Calculated properties

crystal; system; theory; remark; binding energy of occupied level 1 (counted from the highest, with levels of like energy grouped) [eV]; binding energy of occupied level 2 (counted from the highest, with levels of like energy grouped) [eV]; binding energy of occupied level 3 (counted from the highest, with levels of like energy grouped) [eV]; binding energy of occupied level 4 (counted from the highest, with levels of like energy grouped) [eV]; binding energy of occupied level 5 (counted from the highest, with levels of like energy grouped) [eV]; binding energy of occupied level 6 (counted from the highest, with levels of like energy grouped) [eV]
gaseous TaCl5(thf); name: pentachloro(tetrahydrofuran)tantalum; G0W0@ωB97X-D3(BJ)//ωB97X-D3(BJ); not checked against measurements; 10.5; 11.1; 11.5; 11.6; 12.5; 13.0
gaseous Rh(allyl)(CO)3; name: (allyl)tricarbonylrhodium; G0W0@ωB97X-D3(BJ)//ωB97X-D3(BJ); not checked against measurements; 7.9; 8.9; 9.0; 10.0; 10.2; 11.6
gaseous PtCl2(tmeda); name: dichloro(tetramethylethylenediamine)platinum; G0W0@ωB97X-D3(BJ)//ωB97X-D3(BJ); not checked against measurements; 8.0; 8.2; 8.3; 9.2; 10.4; 10.5
gaseous InCl2(NH3); name: amminedichloroindium; G0W0@ωB97X-D3(BJ)//ωB97X-D3(BJ); not checked against measurements; 8.3; 10.8; 11.0; 11.2; 11.5; 11.9
gaseous SiMe(OMe); name: methoxo(methyl)silicon; G0W0@ωB97X-D3(BJ)//ωB97X-D3(BJ); -; 8.5; 11.5; 12.1; 13.2; 14.2; 15.7
gaseous OtBu; name: tert-butoxyl radical; G0W0@ωB97X-D3(BJ)//ωB97X-D3(BJ); not checked against measurements; 10.2; 10.8; 11.5; 12.5; 13.0; 13.2
gaseous Ir(MeCp)(C4H6); name: (butadiene)(methylcyclopentadienyl)iridium; G0W0@ωB97X-D3(BJ)//ωB97X-D3(BJ); not checked against measurements; 7.2; 8.0; 8.2; 8.6; 10.3; 11.2
gaseous RuCpH(CO); name: carbonyl(cyclopentadienyl)hydridoruthenium; G0W0@ωB97X-D3(BJ)//ωB97X-D3(BJ); not checked against measurements; 7.7; 8.4; 8.7; 9.7; 10.3; 10.9